First-principles data

[DFT-HSE06] Sn3Se3S, sheet: ionization energy = 5.2 eV
[DFT-PBEsol] tetragonal Ni₃Sc₂Y (space group #123): theoretical band gap = 0.0 eV